DFT results

Compound & Space group & Functional & Remark & Hydrogen adsorption energy minus nitrogen adsorption energy with the r2SCAN meta-GGA functional [eV] \\
\hline
C14 HfAl2 & P63/mmc, #194 & r²SCAN & +1.70 eV on another face & 1.36 \\